Computed values

Q: What does PBEsol give for CaAuAl₂ intermetallic (space group Cmcm)?
A: The D(E) averaged from about 0.2 eV below to about 0.2 eV above E_F is 0.307 states/eV per atom, the G_H is 46.52 GPa, the modulus of elasticity (Hill average) is 115.9 GPa, the Poisson's ratio (Voigt–Reuss–Hill average) is 0.245, the v_L (polycrystal) is 4.736 km/s and the polycrystalline transverse sound velocity is 2.751 km/s.

Q: What does HSE06 give for RuNi₄Al₅ intermetallic (space group C2/m)?
A: The D(E) averaged from about 0.2 eV below to about 0.2 eV above E_F is 0.325 states/eV per atom.

Q: What does PBEsol give for a (11-20) film of Zr3C (about 8 Å thick)?
A: The D(E) averaged from about 0.2 eV below to about 0.2 eV above E_F is 1.033 states/eV per atom.

Task: estimate the HSE06 result for the (110) surface of Y₅CuGa₄ intermetallic (space group P4/mmm) (9.8 Å film).
Answer: D(E) averaged from about 0.2 eV below to about 0.2 eV above E_F 0.447 states/eV per atom